HSE06 predicts that Al,Cl-codoped polar orthorhombic ZrO2 (Pca2₁) with Al on 6.25% of cation sites and Cl on 3.12% of anion sites (unstressed, one Zr30Al2O62Cl2 special quasi-random structure, single-domain, long axis labelled 1, positive 3 along the polarization relative to the fluorite parent phase) (remark: not checked against measurements) has a d33,f of a substrate-clamped film along the c axis of -5.22 pm/V. r²SCAN predicts that wurtzite-type ZnO with calcium substituted on 25% of the cation sites ((0001) film, +3% biaxial strain, one Zn36Ca12O48 SQS, single-domain) (remark: the same calculation in r2SCAN+rVV10 missed its lab check) has a d33,eff of a clamped film along the film normal of 17.04 pm/V.